DFT results

compound & symmetry & method & ⟨ħω_LO⟩ [meV] \\
\hline
Nb$_{2}$O$_{5}$ & P2$_{1}$/m & r2SCAN+rVV10 and r2SCAN & 80 \\
Ga$_{2}$Ti$_{2}$O$_{7}$ & P2$_{1}$/c & r2SCAN meta-GGA & 80 \\
Dy$_{2}$SnS$_{5}$ & Pbam & r2SCAN meta-GGA & 34 \\
Sr2ZnSnS5 & Cmc21 & r2SCAN meta-GGA & 27 \\
Cu$_{6}$SnWSe$_{8}$ & F$\bar{4}$3m & r2SCAN meta-GGA & 22 \\
BaTi(PO4)2 & C2/m & r2SCAN meta-GGA & 66 \\
CdZnS$_{2}$ & P3m1 & r2SCAN meta-GGA & 39 \\
Mg3ZnS4 & P-43m & r2SCAN meta-GGA & 50 \\
La4Cu6MgS10 & P-1 & r2SCAN meta-GGA & 32 \\
In$_{2}$(TeO$_{3}$)$_{3}$ & Pnma & r2SCAN meta-GGA & 51 \\
orthorhombic CsAlH$_{4}$ & - & r2SCAN meta-GGA & 37 \\
Ba$_{2}$Mg$_{3}$H$_{10}$ & C2/m & r2SCAN meta-GGA & 102 \\